First-principles data

When Te3 Zr4 (C2/m, No. 12) is calculated with r2SCAN, the ΔE_f is -0.90 eV per atom.
We ran r2SCAN on O2 Rb1 Y1 (P6₃/mmc, No. 194) and found that its ΔE_f is -2.96 eV per atom.